Computed values

We ran r2SCAN on PbCd3Se3S (space group Cm) and found that its transverse speed of sound in a polycrystal is 1.173 km/s and its elastic Debye temperature is 128.7 K.
We ran PET-OMat-S (machine-learned potential) on Ni4In2Sn5Bi (space group P-42m) and found that its transverse speed of sound in a polycrystal is 1.788 km/s and its elastic Debye temperature is 216.5 K.